We ran DFT (r2SCAN) on K₂AsP₂ [Fmmm] and found that its splitting between the spin-up and spin-down conduction band minima is 0.00 eV, its vertical energy gap from the conduction band edge to the next band up is 0.41 eV, its minimum splitting between the top two valence bands near the VBM is 0.90 eV, its hole effective mass in the lightest direction is 0.47 mₑ, its hole effective mass in the heaviest direction is 2.19 mₑ and its energy separation between the VBM and the opposite-spin valence band edge is 0.00 eV.

We ran DFT (r2SCAN) on β-SnSe [Cmcm] and found that its splitting between the spin-up and spin-down conduction band minima is 0.00 eV, its vertical energy gap from the conduction band edge to the next band up is 3.27 eV, its minimum splitting between the top two valence bands near the VBM is 0.98 eV, its hole effective mass in the lightest direction is 0.07 mₑ, its hole effective mass in the heaviest direction is 0.47 mₑ and its energy separation between the VBM and the opposite-spin valence band edge is 0.00 eV. In the lab, SnSe (orthorhombic, Pnma) shows a hole mass of 0.15 m_e (density-of-states).

We ran a calculation of effective masses (r²SCAN on HSE06's structure, without spin-orbit coupling) on Mg₂AlAsN₄ [Pmn2₁] and found that its splitting between the spin-up and spin-down conduction band minima is 0.00 eV, its vertical energy gap from the conduction band edge to the next band up is 1.62 eV, its minimum splitting between the top two valence bands near the VBM is 0.08 eV, its hole effective mass in the lightest direction is 0.68 mₑ, its energy separation between the VBM and the opposite-spin valence band edge is 0.00 eV and its vertical energy spacing from the valence band edge to the next band below is 0.21 eV.

When HfSiTe₄ [Cmc2₁] is calculated with DFT (r2SCAN), the splitting between the spin-up and spin-down conduction band minima is 0.00 eV, the vertical energy gap from the conduction band edge to the next band up is 0.00 eV, the minimum splitting between the top two valence bands near the VBM is 0.18 eV, the hole effective mass in the lightest direction is 0.41 mₑ, the hole effective mass in the heaviest direction is 0.96 mₑ and the energy separation between the VBM and the opposite-spin valence band edge is 0.00 eV.